First-principles data

| compound | symmetry | system | theory | volume [Å³/atom] |
|---|---|---|---|---|
| Ag2CdGeSe3Te | No. 8 | ε_biax = +0.8% in the (010) plane | vdW-DF2 | 31.8 |
| CaAu3SnGe | No. 187 | - | rev-vdW-DF2 | 22.7 |
| CsRb3H4Po4 | No. 44 | - | HISS | 35.6 |
| BaFeRuO6 | No. 149 | - | LAK | 14.6 |
| Cs2RbRhCl6 | No. 225 | - | r2SCAN | 31.8 |
| MoTaAlC | No. 186 | - | HSE06 | 13.6 |
| ZrSi2CGe2 | No. 44 | ε_biax = +3% in the (100) plane | PET-OMat-S (machine-learned potential) | 19.6 |
| Cd3MgSSe3 | No. 6 | - | r2SCAN | 27.3 |